Computed values

LDA gives Al3BN4 in #8 (remark: doubtful: the cell and its end members may not have kept one structure) a mixing energy relative to AlN and BN in the P63mc structure of 233.9 meV atom⁻¹.